half-Heusler HfPtSn by DFT (LDA) → min. optical phonon freq. at Γ (imag. as negative) 157.1 1/cm, average ε_∞ 15.79, directionally averaged long-wavelength refractive index 3.974, birefringence (n_e − n_o) 0.000
HfWN2 (space group P-6), +0.75% biaxial strain in the (0001) plane by DFT-r2SCAN → cell volume per atom 12 Å³/atom